## rhombohedral LaY4Al2 [R-3m, no. 166], (10-11)-oriented surface, 4.5 Å thick
DFT (r2SCAN) results
work function Φ: 3.12 eV

## monoclinic In2GaP2As [Cm, no. 8], (0 1 0)-oriented surface, 10.2 Å thick
HSE03 results
computed E_g^dir: 1.644 eV

## monoclinic Na3B20 [P2/m, no. 10], C_B (site 2 of 6), site fraction 1/40
SevenNet-l3i5 (machine-learned potential) results
energy of substitution: 0.23 eV

## orthorhombic Sc5Sb4Bi [Immm, no. 71], V_Sc[0] (site 1 of 3), 30-atom supercell, referenced to the pure elements
hybrid DFT (HSE06) results
remark: doubtful: it includes the strain energy of another functional's geometry
defect formation enthalpy ΔH_f: 4.10 eV

## monoclinic scandium disilicide (ScSi2) [C2/c, no. 15], Lu_Sc, site fraction 1/16
DFT-PBEsol results
energy of substitution: 0.21 eV

## monoclinic IrPtNi2Al4 [C2/m, no. 12]
DFT (r2SCAN) results
ρ: 9.796 g/cm^3
mean distance to the closest neighbouring atom: 2.525 Å
mean nearest-neighbour (NN) distance of iridium for a coordination number of 8: 2.556 Å

## La2Pt2Ge3 [P21/m], As substituting for Ge (3-fold site), 1 in 12
DFT (r2SCAN) results
unit-cell parameter a: 4.419 Å
b-axis lattice constant: 7.114 Å
c: 9.654 Å
⟨d_NN⟩ (dopant site, 3-fold coordination): 2.672 Å
change in cell volume per atom: 0.112 %

## WRh3 [P63/mmc], (10-10) surface, 4.7 Å film
hybrid DFT (HSE06) results
electronic DOS in a window of about ±0.2 eV centered on the Fermi energy: 0.908 states/eV per atom

## triclinic Ge15C [P1, no. 1], V_Ge[0] (site 3 of 15), 32-atom supercell
SOGGA11 results
electronic DOS in a window of about ±0.4 eV centered on the Fermi energy: 0.196 states/eV per atom

## tetragonal Ga2SbBi [P-4m2, no. 115], Ga_Sb[0], 32-atom supercell, referenced to the pure elements
SOGGA results
remark: doubtful
defect formation enthalpy ΔH_f: 0.55 eV

## InRhF6 [C2/m]
rVV10 results
remark: without LO-TO splitting
highest optical phonon frequency at Γ: 577 cm⁻¹

## CdI2-type cobalt bromide
r2SCAN+rVV10 results
total magnetic moment per atom: 1.00 Bohr magnetons per atom

## cubic TiMnPtAl [F-43m, no. 216], Sc_Ti, site fraction 1/8
DFT (r2SCAN) results
remark: doubtful
energy of substitution: 0.72 eV

## tetragonal PtPd5P [P4/mmm, no. 123]
PET-MAD-S 1.6 (machine-learned potential) results
V/N: 15.0 Å3/atom

## monoclinic Co4PdNi3 [C2/m, no. 12], (0 1 0)-oriented surface, 5.0 Å thick
DFT (r2SCAN) results
specific surface energy: 2.27 J/m²

## SrMnF6 [R-3m], (11-20) surface, 3.6 Å film
HISS results
maximum local spin moment: 2.688 Bohr magnetons